Calculated properties

We ran r2SCAN+rVV10 on MoCl5 adsorbed on a full inhibitor layer of benzoic acid (bound by PhCOOH → C7H5O2* + ½ H2; 2.0 per nm²), less one molecule per cell, on clean tungsten (110) surface (supercell area of 1.48 nm²) and found that its shortest distance from the molecule's Cl to the surface's W is 2.46 Å, its shortest distance from the molecule's Mo to the surface's W is 2.52 Å, its height of the precursor's Mo above the undisturbed layer's top heavy atom is 0.1 Å and its net Bader charge of the adsorbed molecule is -1.67 e.